At the r²SCAN level, AgIrF7 [C2/m] shows a formation energy of -1.52 eV per atom.